bare In0.5Ga0.5As(110), etch step *GaBr + HBr(g) → *GaBr-Br + H (on 1 As), where Br is shared with Ga (HBr splitting its H-Br bond; once the site has reacted with 1 HBr), 1.46 nm² cell by rev-vdW-DF2//r2SCAN+rVV10 (remark: not checked against measurements; a barrierless path may exist; a higher saddle may lie on the way; the alloy is an ordered stand-in; the molecule first splits at other atoms; the saddle covers only a later part of the step; the saddle covers only part of the step) → E_a,rev 0.13 eV